Simulation summary

| formula | space group | system | method | ionization potential [eV] |
|---|---|---|---|---|
| TlGaSeTe | P4/mbm | (100) slab, 8.5 Å thin film | HSE06@PBE | 5.8 |